Simulation summary

the reaction SiI2CH3* → CH3* + SiI2* on Si-terminated C54-TiSi2(111) was studied in harmonic transition-state theory on optB88-vdW//rev-vdW-DF2 (remark: the same calculation in rev-vdW-DF2 missed its lab check on barriers), where its 200 °C forward rate constant, log10(k/s⁻¹) equals 2.1, its 300 °C forward rate constant, log10(k/s⁻¹) equals 4.0, its 400 °C forward rate constant, log10(k/s⁻¹) equals 5.3 and its base-10 logarithm of the per-site reverse rate constant in s⁻¹ at 300 °C and unit coverages equals 7.2.
Within rev-vdW-DF2 on r2SCAN+rVV10 geometries, one NH3 molecule in a-SiO$_2$ after densification (at one cell's lowest site, centred 2.89 Å from the nearest atom of the undisturbed glass, closest contact H to O 2.24 Å) (remark: not checked against measurements; the glass is a bond-switching model) is found to have a solution energy (relative to the free gas, negative if bound) of -0.50 eV.
Within RPBE, Mo on a lattice site ($\mathrm{Mo_{Cu}}$) in fcc copper (remark: the same calculation in PBEsol missed its lab check) is found to have a defect relaxation volume of 5.0 Å^3, a strain derivative of the formation energy under tensile biaxial strain in the (111) plane of -51 meV/% and a formation energy change per unit tensile strain under [100] uniaxial stress of -7 meV/%.
Within LAK on r2SCAN geometries, an O atom (bonded to 2 In and 1 Ga at 1.84 to 2.38 Å) in amorphous In-Ga oxide (In:Ga = 1:1) (defect-free, quenched sample 3) (remark: such values missed their lab check; a learned potential made the glass) is found to have a ¹⁷O quadrupolar coupling constant C_Q of 5.23 MHz.
The reaction Zr* + 4 F* + 2 Hhfac(g) → Zr vacancy + ZrF2(hfac)2(g) + 2 HF(g) at a top Zr atom (originally bonded to already come out onto the surface, 6.4 Å from its site, and has 6 F) on fluorinated monoclinic ZrO2(-111), with 18.0 F per nm² (in a rebuilt form of the surface, 1.33 nm² cell) was studied in HSE06-D3(BJ)//r2SCAN+rVV10 (remark: r2SCAN+rVV10 missed its lab check on which materials etch; the surface has many rebuilt forms, and lower ones may exist; the surface is metastable, as it has a lower form), where its total reaction energy per atom removed equals 2.11 eV.
Within ωB97M-V/C-PCM//B3LYP-D4 with no outer waters and a literature proton hydration energy, the aqueous half-reaction [Cu(C2H3O2)(H2O)5]⁺ + e⁻ ⇌ [Cu(C2H3O2)(H2O)] + 4 H2O (ligand, in any protonation state: acetate) (remark: the same calculation in ωB97M-V/SMD missed its lab check) is found to have a standard reduction potential vs. SHE of 0.52 V.
a free-standing (111) film of 5 cation layers cut from polar orthorhombic (Pca21) HfO2 (polar axis c, with 4 H2O taken up on each face and 1 × (H⁺ taken off on the positive face and H⁺ added on the negative face) per 45 Å² cell) was studied in one-shot HSE06 on r2SCAN+rVV10 orbitals and geometries (remark: this method missed its lab check; some molecules are loosely bound and turn easily; sensitive to the arrangement of H; the k-mesh can miss a band edge), where its bulk-based ionization potential (IP) of the positive polar face equals 6.98 eV and its IP (bulk VBM, P⁻ surface) equals 5.98 eV.
the second transition state in the aqueous cleavage of the Si-Si bond of Si(SiH3)(SnH3)(OH)-SiH3 (a cluster model of SiGeSn) by HF2⁻ (3 further explicit waters, etchant at 1 mol/L, associative path; at this point: Si-Si breaks and 2 H transfers) was studied in ωB97M-V/SMD//B3LYP-D4, where its Wiberg bond index of the Si–Si bond to the leaving group equals 0.31, its IAO partial charge of the central Si equals 0.92 e and its q$_{IAO}$(leaving Si) equals -0.19 e.
The etch step (*N)2(*NH)Si(SH) + H2O(g) → (*N)2Si(OH)(SH)···*NH2 (H2O adding across the Si-N back bond (to *NH)) on (0001) face of beta-Si$_3$N$_4$ carrying 6.0 NH$_2$ and 6.0 NH groups per square nanometer (1.50 nm² cell) was studied in transition-state theory on RPBE//r2SCAN+rVV10 (remark: r2SCAN+rVV10 missed its lab check on barriers), where its log₁₀ of the barrier-crossing rate (s⁻¹ per free site) from the gas phase at 25 °C and 1 Torr equals -33.0, its log₁₀ of the barrier-crossing rate (s⁻¹ per free site) from the gas phase at 250 °C and 1 Torr equals -18.1 and its log₁₀ of the barrier-crossing rate (s⁻¹ per free site) from the gas phase at 600 °C and 1 Torr equals -10.2.
the gas-phase reaction HF + Si(CH3)(OSiH3)3 → CH4 + SiF(OSiH3)3 (second reactant: a molecular model of a methyl; surface modeled: a low-k organosilicate) was studied in ωB97X-D3(BJ), where its length of the first reactant's hydrogen–fluorine bond undergoing reaction equals 0.93 Å, its first-reactant Mayer bond order for the H–F bond that undergoes reaction equals 0.97, its second reactant's reacting Si–C bond length equals 1.84 Å, its Mayer's bond order for the reacting silicon-carbon bond in the second-listed reactant equals 1.22 and its q$_{Hirshfeld}$(Si) at the reaction site in reactant 2 equals 0.57 e.
Within LDA, Mg/V co-substituted wurtzite AlN with cation-site fractions of 8.33% Mg and 4.17% V (stress-free, one quasi-random Al42Mg4V2N48 cell, single domain) (remark: the same calculation in r2SCAN+rVV10 missed its lab check) is found to have a piezoelectric coefficient d$_{33}$ of 7.4 pm/V, a piezoelectric coefficient d$_{31}$ of -3.0 pm/V, a piezoelectric coefficient d$_{15}$ of -3.1 pm/V and a d33,f piezo coefficient of a clamped thin film (c-axis direction) of 5.30 pm/V.
the elementary step MoOCl$_4$* + Zn* → MoOCl$_3$* + ZnCl* on Mo(110) was studied in RPBE//rev-vdW-DF2 (remark: only an estimate, as no saddle converged), where its barrier height from the separately adsorbed reactants equals 0.16 eV.
Within rev-vdW-DF2//r2SCAN+rVV10, (cyclopentadienyl)tris(dimethylamido)hafnium adsorbed on a full inhibitor layer of pivalic acid (bound by tBuCOOH → C5H9O2* + ½ H2; 3.8 per nm²) on pristine Ru(0001) (1.57 nm² cell) (remark: not checked against measurements) is found to have an E$_{ads}$ of the molecule (negative = bound) of -0.55 eV.
a pair of neutral Ar and Pb atoms in vacuum (lowest electronic state found, head-on collision, by centre-of-mass energy) was studied in scalar-relativistic LDA (remark: not checked against measurements), where its minimum internuclear distance at a collision energy of 300 eV equals 0.878 Å, its minimum internuclear distance at a collision energy of 1000 eV equals 0.632 Å and its minimum internuclear distance at a collision energy of 3000 eV equals 0.4419 Å.
Within rev-vdW-DF2, an isolated Co adatom on the bare GaAs(110) surface (remark: the same calculation in r2SCAN+rVV10 missed its lab check on metal adatoms; it lies within the top layers, so is no ordinary adatom) is found to have an E$_b$ of the adatom relative to the free atom (negative = bound) of -3.353 eV.
Within r2SCAN-D4//ωB97X-D3(BJ), the gas-phase reaction e + ClO$_2$ → ClO + O⁺ + 2e (remark: not checked against measurements) is found to have a thermochemical threshold at 0 K of 16.52 eV.
gaseous AlH(AsH3) (name: (arsine)hydridoaluminium) was studied in ωB97M-V//ωB97X-D3(BJ) (remark: the neutral has a lower form), where its energy change of the cation on relaxation from the neutral geometry equals -0.41 eV and its anion energy at the rearranged equilibrium geometry minus that at the neutral geometry equals -1.87 eV.
Within r2SCAN, a substitutional Sb impurity at the Zn site ($\mathrm{Sb_{Zn}}$) in zincite (zinc monoxide) (in its lowest form at each charge) (remark: not checked against measurements) is found to have a lowest of the three principal elastic dipole components, charge +3, Fermi level pinned to the VBM (positive = lattice dilation) of 14.6 eV, an elastic dipole tensor, middle principal component, q = +3, E$_F$ at VBM, positive if the defect expands the lattice of 21.9 eV and a P$_{max}$(q = +3, E$_F$ = E$_{VBM}$), largest eigenvalue of the elastic dipole tensor (positive = expansion) of 21.9 eV.
Within HSE06, Zn on Ga's site next to Zn on Ga's site in InGaZnO4 in P2/m (Ga and Zn ordered in rows, charge 0, spin 1, about C2h symmetry, nucleus: O with 1 Zn at 1.93 Å and 3 In at 2.17 to 2.20 Å, 2.92 Å from the atom with the most spin, mean of 2 alike) is found to have a principal component of A(¹⁷O) with the smallest absolute value of -0.31 MHz, a ¹⁷O principal hyperfine coupling constant (middle by magnitude) of 0.40 MHz, a ¹⁷O HFC principal value A$_{ii}$ (greatest in magnitude) of -10.4 MHz and a core-polarization contribution to the ¹⁷O isotropic hyperfine coupling constant of 3.16 MHz.
Within PBE0-D3(BJ), gaseous SiEt(OMe)3 is found to have a central-atom-to-ligand Si-C distance of 1.854 Å, a central-atom-to-ligand Si-O distance of 1.633 Å, an IAO charge on the central Si of 1.69 e and a Q$_{Bader}$ of the central Si of 3.17 e.
the aqueous conversion of [MoO2(C4H5O6)(OH)(H2O)] (distorted octahedral, singlet, ligand bound by 1 alcohol OH and 1 carboxyl O, protonated at alcohol O, carboxyl O and coordinated alcohol O) to [MoO2(C4H5O6)(OH)(H2O)] (octahedral, singlet, ligand bound by 1 alcohol O and 1 carboxyl O, protonated at alcohol O and carboxyl O ×2) (ligand, in any protonation state: L-tartrate) was studied in r2SCAN-D4/SMD//B3LYP-D4 with no outer waters (remark: not checked against measurements), where its Gibbs energy change under standard-state conditions at 25 °C equals 10.2 kJ mol⁻¹.
the gas-phase electron-impact dissociative ionization AsI + e⁻ → I⁺ + As + 2e⁻ was studied in r2SCAN-D4//ωB97X-D3(BJ) (remark: not checked against measurements), where its thermochemical threshold at 0 K equals 12.64 eV.
P at the Σ7 [$\bar{1}$11] symmetric tilt boundary with a (321) boundary plane in bcc W (substituting on the most open W site, one solute atom per 0.94 nm²) was studied in r2SCAN (remark: this method missed its lab check), where its energy of the segregated solute minus that of the solute on a substitutional site in bulk W equals -0.91 eV.
An O atom (bonded to 3 Ga at 1.85 to 1.92 Å) in amorphous 1:4:1 indium-gallium-zinc oxide (defect-free, quenched sample 2) was studied in r2SCAN (remark: such values missed their lab check; a learned potential made the glass), where its ¹⁷O quadrupolar coupling constant C_Q equals 3.97 MHz and its quadrupole asymmetry parameter η equals 0.28.
A substitutional As impurity at the Ga site ($\mathrm{As_{Ga}}$) in corundum-type gallium sesquioxide (charge +2, no free-carrier scattering, 1e20 defects/cm³, averaged over directions) was studied in PBEsol (partly with r2SCAN force constants) + T-matrix and Boltzmann transport (remark: the same calculation in r2SCAN missed its lab check on dopants that give free carriers; the defect's scattering is probably a little low), where its phonon thermal conductivity degradation (T = 300 K) equals 5.4 % and its 1/κ$_{defective}$ − 1/κ$_{pristine}$ at 300 K equals 3.8 m K/kW.
Within r2SCAN+rVV10, AlMe3 adsorbed on GaN(0001), with OH on three in four of the top Ga atoms and H2O on the rest (coverage 0.95 per nm², intact) (remark: the slab has an unscreened polarization field; the surface is metastable, as it has a lower form; at best metastable, as a reacted form is lower in r2SCAN+rVV10) is found to have a shortest Al-O bond length between adsorbate and surface of 1.91 Å and a largest change in Al-C bond length on adsorption of 0.043 Å.
Within CCSD(T)//ωB97X-D3(BJ), the gas-phase addition of CH$_4$ to MoO$_2$Br$_2$ to form Mo(CH$_3$O)(OH)Br$_2$ (remark: not checked against measurements) is found to have a 298 K reaction enthalpy of 142.2 kJ mol⁻¹.
interstitial H near the Si$_3$N$_4$/Si(001) interface (0.5 Å into the Si from interface 1, bonded to 1 N at charge +1, bonded to 1 Si at charge -1) was studied in HSE06 (remark: one site in one model; the H stays a proton, with its electrons on the stack's own atoms; its depth differs with its charge; this method missed its lab check), where its disproportionation energy U_eff for 2 D^q → D^(q+1) + D^(q−1), q = 0 equals -0.54 eV.
A substitutional O impurity at the S site ($\mathrm{O_{S}}$) in 3R-moly disulfide in R3m (on the 3a site with 3 Mo neighbours at a mean 2.40 Å, in the growth that favours it most, with chemical potentials relative to the elements of -1.98 eV for O and -0.22 eV for S) was studied in r2SCAN+rVV10 with HSE06 band edges (remark: not checked against measurements), where its formation energy (charge 0, Fermi level at VBM) equals 0.53 eV and its defect formation enthalpy with the Fermi energy at midgap equals 0.53 eV.
Within r2SCAN, a substitutional Si impurity at the La site ($\mathrm{Si_{La}}$) in cubic lanthanum sesquioxide (on the 24d site with 6 O neighbours at a mean 2.45 Å) (remark: this charge state isn't settled) is found to have a Bader charge on Si for defect charge state q = +1 of 3.27 e and a Bader charge on Si for defect charge state q = -1 of 1.78 e.
gaseous SiH2(OEt)2⁺ (doublet, cation of: diethoxysilane) was studied in ωB97X-D3(BJ), where its zero-point energy E$_{ZP}$ equals 4.238 eV.
Within LDA, Zn/Hf co-substituted wurtzite GaN with cation-site fractions of 8.33% Zn and 8.33% Hf ((0001) film at 0% biaxial strain, one quasi-random Ga40Zn4Hf4N48 cell) (remark: not checked against measurements) is found to have an ε$_⊥$^S (static, E ⊥ c) of 10.36 and an ε$_{33}$^S (static) of 12.65.